Computed values

1. amorphous InGaZnO4, 13 O atoms (those within 4 Å of the defect) at interstitial H (charge -1; as H on metal; nearest metals Zn at 1.6 Å, Zn at 1.8 Å, In at 2.7 Å, In at 2.7 Å and Zn at 3.2 Å): r2SCAN (remark: not checked against measurements; a learned potential made the glass; usually not the lowest form at this charge; includes a lasting rearrangement of the glass; without the cell's charged background, about 0.2 eV higher per unit of positive charge) mean initial-state O 1s binding-energy shift (relative to the same atoms without the defect) -0.12 eV